DFT results

| Crystal | Space group | Functional | Result |
|---|---|---|---|
| orthorhombic LaPdSn3 | Pmn21 | r2SCAN | ε_2^inter(3 eV) 14; ε_2^inter(5 eV) 7.4 |
| orthorhombic VRu2Zn | Cmcm | r2SCAN | ε_2^inter(3 eV) 25; ε_2^inter(5 eV) 7.8 |
| monoclinic Ca2RhGa6 | C2/m | r2SCAN | ε_2^inter(3 eV) 15; ε_2^inter(5 eV) 6.6 |
| monoclinic Y3Cu2Si4 | C2/m | r2SCAN | ε_2^inter(0.5 eV) 39; ε_2^inter(0.75 eV) 27; ε_2^inter(1 eV) 21; ε_2^inter(1.25 eV) 20; ε_2^inter(1.5 eV) 19; ε_2^inter(2 eV) 16 |